Calculated properties

MnNi2 in Cmmm, (100)-oriented surface, slab: large; learned potential, on a structure that it relaxed and DFT didn't; MLIP adsorption energy of N (MLIP-relaxed structure, no DFT relaxation) -0.77 eV